1. orthorhombic LiMnSnO₄ in #74: PBE+U max. atomic spin moment m_s 3.880 μB